{"compound": "HgPb2Br4(110) surface", "space_group": "C2/m", "system": "4.2 Å film", "method": "HSEsol", "conduction band minimum below the vacuum level [eV]": 3.8}
{"compound": "LaBiO3(010) surface", "space_group": "P21/c", "system": "9.5 Å film", "method": "DFT (PBEsol)", "conduction band minimum below the vacuum level [eV]": 2.2}
{"compound": "Cd3Hg2S4Se", "space_group": "I-4m2", "system": "(100) surface, 4.2 Å film", "method": "hybrid DFT (HSE06)", "conduction band minimum below the vacuum level [eV]": 3.7}
{"compound": "InGa2P3(100) surface", "space_group": "C2/m", "system": "6.0 Å film", "method": "DFT (LDA)", "conduction band minimum below the vacuum level [eV]": 4.3}
{"compound": "tin monosulfide(001) surface", "space_group": "P212121", "system": "13.9 Å film", "method": "hybrid DFT (HSE06)", "conduction band minimum below the vacuum level [eV]": 3.3, "observed": "SnS (Pnma): electron affinity = 3.65 eV (single crystal, 300 K, XPS and IPES)"}
{"compound": "CuC4N2H4Cl2", "space_group": "C2/m", "system": "nanosheet, 2 layers", "method": "HSE06+D3", "conduction band minimum below the vacuum level [eV]": 3.9}
{"compound": "Ba2Ta2O7(110) surface", "space_group": "C2/m", "system": "6.2 Å film", "method": "DFT (PBEsol)", "conduction band minimum below the vacuum level [eV]": 2.2}
{"compound": "KAg2SbSe4", "space_group": "I-42m", "system": "(100) surface, 17.5 Å film", "method": "MS1", "conduction band minimum below the vacuum level [eV]": 4.2}